At the RPBE level, B1 NbC shows a density of states within about 0.2 eV of the Fermi energy of 0.360 states/eV per atom and an avg. Fermi velocity v_F of 8.220 10⁵ m/s. According to PBEsol, a (10-10)-oriented AuFeTe2 surface (space group P-3m1) (14.3 Å slab) (remark: doubtful) has a density of states within about 0.2 eV of the Fermi energy of 1.012 states/eV per atom.